Simulation summary

formula	case	theory	remark	lg(r_net / s⁻¹) per site, competing pathways excluded, T = 150 °C	lg(r_net / s⁻¹) per site, competing pathways excluded, T = 250 °C	lg(r_net / s⁻¹) per site, competing pathways excluded, T = 350 °C	lg(r_net / s⁻¹) per site, competing pathways excluded, T = 450 °C
non-crystalline SiO2 with 4.1 surface OH groups per square nanometer	reaction O-H* + Ge2H6 → O-GeH3* + GeH4, A = 1.45 nm², P = 10 Pa	transition-state theory on HSE06-D3(BJ)//r²SCAN+rVV10	r2SCAN+rVV10 missed its lab check on sticking probabilities; one patch of a glass that a learned potential made; the slab has a lower form; with estimated vibrations	-17.9	-14.5	-12.1	-10.4
amorphous Si3N4 with 4.3 NH2 and 4.3 NH per nm²	reaction PhSH → SPh* + H* (by S-H scission, opening one of the surface's Si-N bonds; PhSH = benzenethiol), 1.16 nm² cell, gas at 10 Pa	transition-state theory on optB88-vdW//r²SCAN+rVV10	r2SCAN+rVV10 missed its lab check on sticking probabilities; a lower path may exist; its edge-sharing tetrahedra may be unusually reactive; one patch of a glass that a learned potential made; the product can fall back, so it assumes a further step that takes 1 s; the slab has a lower form; with estimated vibrations	-5.9	-7.5	-8.5	-9.3